glassy Al-Si-O-N (cation ratio Al:Si = 50:50, N/(N+O) = 0.48) was studied in r2SCAN+rVV10 (remark: a learned potential made the glass), where its density equals 2.967 g/cm³, its Young's modulus equals 180 GPa, its mean coordination of the cations equals 4.18, its mean bond length equals 1.778 Å and its formation energy equals -2.11 eV/atom.
amorphous Si49C33N18 at 2.847 g/cm³ was studied in r2SCAN with HSE06's shift (remark: a learned potential made the glass; this method failed a lab check: refractive index), where its refractive index at 633 nm equals 2.649.
Within HSE, amorphous Ge18Si6Te76 (remark: a learned potential made the glass) is found to have a theoretical gap without tail states of 1.27 eV.
glassy Si-Y-Al-O-N (cation ratio Si:Y:Al = 57:30:13, N/(N+O) = 0.2) was studied in r2SCAN with HSE06's shift (remark: a learned potential made the glass), where its theoretical Tauc gap equals 5.44 eV and its refractive index at 633 nm equals 1.784.
Within r2SCAN with HSE06's shift, glassy HfZrNbOx (Hf:Zr:Nb = 50:26:24) (remark: a learned potential made the glass) is found to have a theoretical Tauc gap of 4.42 eV and a refractive index at 633 nm of 2.169.
Within r2SCAN+rVV10, amorphous Sb20Ge16Se64 (remark: a learned potential made the glass) is found to have a density of 4.679 g/cm³, a Young's modulus of 17.1 GPa, a mean coordination of 2.56, a mean bond length of 2.506 Å and a formation energy of -0.197 eV/atom.
Within r2SCAN with HSE06's shift, amorphous P10Se90 (remark: a learned potential made the glass; this method failed a lab check: Tauc gap, between like materials) is found to have a theoretical Tauc gap of 1.42 eV.
Within r2SCAN+rVV10, glassy TaNbYOx (Ta:Nb:Y = 60:30:10) (remark: a learned potential made the glass) is found to have a density of 6.283 g/cm³, a Young's modulus of 76.2 GPa, a mean coordination of the cations of 5.71, a mean bond length of 2.001 Å and a formation energy of -3.04 eV/atom.
Within r²SCAN, amorphous Fe57B35Cu8 (remark: a learned potential made the glass) is found to have a density of 7.099 g/cm³, a mean coordination of 11.5, a mean bond length of 2.367 Å and a formation energy of 0.0165 eV/atom.
Within r2SCAN+rVV10, glassy Si0.229B0.257N0.514:H (30 at.% H, 2.708 g/cm3) (remark: a learned potential made the glass) is found to have a Young's modulus of 246 GPa, a mean bond length of 1.646 Å, a formation energy of -0.636 eV/atom and a pressure of 10 GPa.
amorphous La59Ta31Zr5Te5 oxide was studied in r2SCAN+rVV10 (remark: a learned potential made the glass), where its density equals 6.824 g/cm³, its Young's modulus equals 87.1 GPa, its mean coordination of the cations equals 6.59, its mean bond length equals 2.321 Å and its formation energy equals -3.43 eV/atom.
amorphous Ga55Zn17Mg15Sn13 oxide was studied in r2SCAN+rVV10 (remark: a learned potential made the glass), where its density equals 5.213 g/cm³, its Young's modulus equals 109 GPa, its mean coordination of the cations equals 4.68, its mean bond length equals 1.953 Å and its formation energy equals -2.02 eV/atom.
amorphous Ga24Ge5Te42Se29 was studied in r2SCAN with HSE06's shift (remark: a learned potential made the glass), where its refractive index at 1550 nm equals 3.439.
glassy silicon aluminum oxide (Al/(Si+Al) = 0.22) was studied in a learned potential, where its density equals 2.263 g/cm³, its number density equals 67.82 atoms/nm³ and its mean coordination of the cations equals 4.013.
amorphous Co55B31Cu7Zr7 was studied in r²SCAN (remark: a learned potential made the glass), where its density equals 7.814 g/cm³, its mean coordination equals 11.7, its mean bond length equals 2.400 Å and its formation energy equals -0.0856 eV/atom.
Within r2SCAN+rVV10, glassy Si-Al-Ca-O-N (cation ratio Si:Al:Ca = 68:19:13, N/(N+O) = 0.4) (remark: a learned potential made the glass) is found to have a density of 2.790 g/cm³, a Young's modulus of 134 GPa, a mean coordination of the cations of 4.35, a mean bond length of 1.853 Å and a formation energy of -2.25 eV/atom.
Within a learned potential, glassy Si-Y-Al-O-N (cation ratio Si:Y:Al = 37:36:27, N/(N+O) = 0.2) is found to have a density of 3.769 g/cm³, a number density of 78.09 atoms/nm³ and a mean coordination of the cations of 4.988.
Within r2SCAN with HSE06's shift, glassy ZnWInSnOx (Zn:W:In:Sn = 67:20:7:6) (remark: a learned potential made the glass) is found to have a theoretical Tauc gap of 3.53 eV and a refractive index at 633 nm of 2.014.
Within r²SCAN, glassy Si-Al-Y-O-N (cation ratio Si:Al:Y = 54:24:22, N/(N+O) = 0.05) (remark: a learned potential made the glass) is found to have a static dielectric constant of 7.65.
amorphous Ga79In11W10 oxide was studied in r2SCAN with HSE06's shift (remark: a learned potential made the glass), where its theoretical Tauc gap equals 3.78 eV and its refractive index at 633 nm equals 1.941.
Within r2SCAN with HSE06's shift, glassy Ge–Si–Sb–Te (24 at.% Ge, 18 at.% Si, 26 at.% Sb and 32 at.% Te) (remark: a learned potential made the glass) is found to have a refractive index at 1550 nm of 4.523.
Within r2SCAN+rVV10, amorphous Si64Al36 oxynitride with 20% N (remark: a learned potential made the glass) is found to have a density of 2.719 g/cm³, a Young's modulus of 129 GPa, a mean coordination of the cations of 4.10, a mean bond length of 1.716 Å and a formation energy of -2.58 eV/atom.
glassy Si-Al-Y-O-N (cation ratio Si:Al:Y = 59:29:12, N/(N+O) = 0.2) was studied in HSE (remark: a learned potential made the glass), where its theoretical gap with tail states equals 4.94 eV.
amorphous La50Si22Ta15Al13 oxide was studied in a learned potential, where its density equals 5.524 g/cm³, its number density equals 68.28 atoms/nm³ and its mean coordination of the cations equals 6.008.